According to rSCAN, Ti2TaW3Al10 in #99 has a calculated electronic band gap of 0.00 eV.